DFT results

Crystal	Symmetry	System	Theory	Remark	ΔM_tot per vacancy [Bohr magnetons]
N3Sc2Ta	Pnma, No. 62	V_N× defect	r2SCAN meta-GGA	-	0.00
Al3N6Pm8	P2/m, No. 10	V_Al× defect	r2SCAN meta-GGA	4f moments left out	0.00
Hf2Ti2N3	C2/m	neutral N vacancy	r2SCAN meta-GGA	-	0.00
K2CdO2	Pbcn	neutral Cd vacancy	r2SCAN meta-GGA	-	2
As2Ca8Cd2S7	R-3m, No. 166	V_S× defect	r²SCAN+rVV10	-	0.00
FeLi2Ni3O8Sc2	C2, No. 5	V_Ni× defect	r²SCAN+U	-	4
CsI4Tl	P21/c, No. 14	V_Tl× defect	r²SCAN+rVV10	-	1
BKO5Te	Pna21, No. 33	V_O× defect	r2SCAN meta-GGA	-	0.00
Co3Mn2Si8	P4/mmm, No. 123	V_Mn× defect	r2SCAN meta-GGA	-	0.00
CuInPt2Sn2Zr3	Imm2, No. 44	V_Cu× defect	r2SCAN meta-GGA	-	0.95
BeLi5O8SiV	P-42m, No. 111	Vac_O× defect	r2SCAN meta-GGA	-	0.00
CuN3W2	P-6m2, No. 187	V_N× defect	r2SCAN meta-GGA	-	0.00
AlRuSb	Cmce, No. 64	V_Al× defect	r²SCAN+rVV10	-	0.00
2H-AlCuO2	P63/mmc, No. 194	V_O× defect	r2SCAN meta-GGA	-	0.00
La4Ir2Te	R-3m	neutral La vacancy	r²SCAN+rVV10	-	0.00
As2CaCd2Se2Sr2	R-3m, No. 166	V_Se× defect	r²SCAN+rVV10	-	0.00
O6Ra2TaZr	Fm-3m, No. 225	V_O× defect	r2SCAN meta-GGA	-	0.00
Sr2MnTiO6	P4/mmm	neutral O vacancy	DFT (PBEsol)	-	0.00
Bi2Mg10Te7	Imm2, No. 44	V_Te× defect	r²SCAN+rVV10	-	0.00
AgCuO2	C2/m	neutral O vacancy	r2SCAN meta-GGA	-	0.00
HfLa2O6Ru	P21/c, No. 14	V_O× defect	r2SCAN meta-GGA	-	0.00
Al5Co2MnNi2	R-3m, No. 166	V_Mn× defect	r2SCAN meta-GGA	-	5.91
La2SeSiSr2Te2	R-3m, No. 166	V_Se× defect	r²SCAN+rVV10	-	1
As2InO6	P21/c, No. 14	V_O× defect	HSE06 hybrid DFT	-	0.00